Calculated properties

r²SCAN predicts that Os4Si3Ge (space group R3) has a reciprocal of the direction-averaged inverse hole effective mass of 0.842 m0, a median of the energy distribution of optical transitions of 3.267 eV and an enthalpy of mixing ΔH_mix from the P213 end members OsGe and OsSi of 10.17 meV per atom. r²SCAN predicts that Mg2Cd3SeSTe3 (space group C222_1) has a reciprocal of the direction-averaged inverse hole effective mass of 0.396 m0 and an enthalpy of mixing ΔH_mix from the I-4m2 end members Mg2Cd3Se2Te3 and Mg2Cd3S2Te3 of 0.401 meV per atom. vdW-DF predicts that HfZrSe4I4 (space group P1) has a reciprocal of the direction-averaged inverse hole effective mass of 1.204 m0. r²SCAN gives Pb3SnTe3S (space group Cm) (remark: doubtful) a reciprocal of the direction-averaged inverse hole effective mass of 0.182 m0. r²SCAN+D4 gives CuTeSeCl (space group P2_1/c) a reciprocal of the direction-averaged inverse hole effective mass of 2.368 m0. HISS predicts that the strontium titanium platinum oxide Sr2TiPtO6 (space group I4/m) (remark: doubtful) has a reciprocal of the direction-averaged inverse hole effective mass of 1.648 m0. HLE16 gives a two-dimensional (2D) nanosheet of tin zinc oxide Sn2ZnO3 (space group Pmn2_1) (1 layer) (remark: doubtful) a reciprocal of the direction-averaged inverse hole effective mass of 2.857 m0. HISS gives K2LiScCl6 (space group I4/m) (remark: doubtful) a reciprocal of the direction-averaged inverse hole effective mass of 1.846 m0.